Calculations on a C atom (in C4H12NSi; bonded to 3 H and C; one of 3 alike) of the adsorbed product of the step O-H* + SiH2(NHtBu)2 → O-SiH2(NHtBu)* + tBuNH2 on hydroxyl-covered (0001) face of alpha-Al2O3 bearing 15.3 bridged OH groups per square nanometre (surface concentration Γ = 0.73 nm⁻²) with r²SCAN ΔSCF on r²SCAN+rVV10 geometries (remark: its lab check passed, but had no case like this; the product may have lower forms) yield a core-level C 1s binding energy (from the vacuum level of the adsorbate-free surface, calibrated to one measured line) of 289.47 eV.
Calculations on the reaction [C8H17O3P]H* + RuO4 → [C8H17O3P]ORuO2(OH)* at a full inhibitor layer of octylphosphonic acid (bound by OctPO3H2 + NH2* → PC8H18O3* + NH3; 4.3 per nm²), less one molecule per cell, on amorphous Si3N4 with 4.3 NH2 and 4.3 NH per nm² (1.16 nm² cell) with r²SCAN+rVV10 (remark: not checked against measurements; an unconfirmed saddle; its edge-sharing tetrahedra may be unusually reactive; one patch of a glass that a learned potential made; the reference layer relaxed to a lower form; the slab has a lower form) yield a transition-state energy (relative to the separated reactants) of 0.63 eV and an activation barrier (from the adsorbed state) of 1.04 eV.
Calculations on ReBe2 in P63/mmc ((10-10) top surface, current in that plane and perpendicular to [-12-10], single crystal with fully diffuse surfaces) with r²SCAN + a Boltzmann size-effect model (remark: not checked against measurements; its bulk resistivity comes from a calculation that missed its lab check) yield a thin-film resistivity at 295 K (5 nm thick) of 17.4 μΩ cm, a thin-film resistivity at 295 K (10 nm thick) of 14.4 μΩ cm and a thin-film resistivity at 295 K (20 nm thick) of 12.9 μΩ cm.
With rev-vdW-DF2, we obtain for Ga in place of one Ti atom 1.3 Å below the Al-terminated γ-TiAl(110) surface (indices of the four-atom cell) (remark: this method missed its lab check on pure metals) a substitution energy (Ga taken from gaseous GaH3 minus 3/2 H2, Ti returned to solid Ti) of -1.65 eV and a segregation energy (from the like site 4.2 Å deep, negative if this site is favored) of -0.21 eV.
With harmonic transition-state theory on rev-vdW-DF2, we obtain for the reaction Al(CH3CH(CH2)CH3)2* → Al(CH3CH(CH2)CH3)* + CH3CH(CH2)CH3* on Al-terminated Al3Ti(110) (remark: this method missed its lab check on barriers; no saddle was found on the path) a log10 of the forward rate constant in s⁻¹ (200 °C) of 12.7, a log10 of the forward rate constant in s⁻¹ (300 °C) of 12.7, a log10 of the forward rate constant in s⁻¹ (400 °C) of 12.8 and a log10 of the backward rate constant in s⁻¹ (300 °C, per site at unit coverages) of 12.4.
Calculations on Fe on the Si site in zinc-blende SiC (charge q = 0, n_def = 1×10²⁰ cm⁻³) with HSE06 (partly with r²SCAN force constants) + T-matrix and Boltzmann transport (remark: the same calculation in r2SCAN missed its lab check; may not be converged in the phonon mesh; from a small supercell, whose images affect the defect strongly) yield a reduction of the lattice thermal conductivity at 300 K of 44 % and an added thermal resistivity at 300 K of 1.4 m K/kW.
Calculations on the reaction [C2H5O]* + Mo(PhEt)2 → [C2H5O]Mo(PhEt)* + PhEt (Mo(PhEt)2 = bis(ethylbenzene)molybdenum) at a full inhibitor layer of ethanol (bound by EtOH → C2H5O* + ½ H2; 5.9 per nm²), less one molecule per cell, on clean molybdenum (110) surface (supercell area of 1.54 nm²) with optB88-vdW//r²SCAN+rVV10 (remark: not checked against measurements; from a constrained structure, not a true saddle; the reference layer relaxed to a lower form) yield a transition-state energy (relative to the separated reactants) of 1.83 eV and an activation barrier (from the adsorbed state) of 2.75 eV.
With harmonic transition-state theory on RPBE//rev-vdW-DF2, we obtain for the splitting of adsorbed C2H4 into adsorbed CH2CH and one hydrogen adatom on the silicon-terminated (210) face of TiSi (axis lengths b < c < a) a log10 of the forward rate constant in s⁻¹ (200 °C) of 5.0, a log10 of the forward rate constant in s⁻¹ (300 °C) of 6.4, a log10 of the forward rate constant in s⁻¹ (400 °C) of 7.3, a log10 of the backward rate constant in s⁻¹ (300 °C, per site at unit coverages) of 5.5 and a log10 of the reaction probability per collision from the gas (300 °C) of -10.4.